WC run on InCl (P6₃/mmc) finished: lowest zone-centre optic mode frequency (negative when imaginary) = -60.82 cm⁻¹
DSH run on Mg3ZnSi2O8 (P-3m1) finished: calculated lowest direct bandgap = 8.195 eV
HSE run on CaPdAuP₂ (I4̄m2) finished: calculated bandgap energy = 0.00 eV
HISS run on PtAu₃ (Pmmm) finished: volume per atom = 16.8 Å³/atom